Calculated properties

α-cristobalite SiO2(101) with 4.9 single silanols per nm², reaction B-O-H* + TiCl4 → B-O-TiCl3* + HCl (next cycle's ligand exchange; following O-H* + BCl3 → O-BCl2* + HCl and then O-BCl2* + H2O → O-BCl(OH)* + HCl and then O-BCl(OH)* + H2O → O-B(OH)2* + HCl; the grafted B is bonded to one O of the surface), 1.63 nm² cell / transition-state theory on rev-vdW-DF2//r2SCAN+rVV10 (remark: r2SCAN+rVV10 missed its lab check on barriers) / log10 of the reaction rate per free site (s⁻¹) from the gas phase at 1 Torr and 100 °C: -1.7 / log10 of the reaction rate per free site (s⁻¹) from the gas phase at 1 Torr and 200 °C: -1.2 / log10 of the reaction rate per free site (s⁻¹) from the gas phase at 1 Torr and 300 °C: -0.9 / log10 of the reaction rate per free site (s⁻¹) from the gas phase at 1 Torr and 400 °C: -0.6 / log_10 k(100 °C) for barrier crossing by the adsorbed reactant (k in s⁻¹): 4.8 / log_10 k(200 °C) for barrier crossing by the adsorbed reactant (k in s⁻¹): 6.6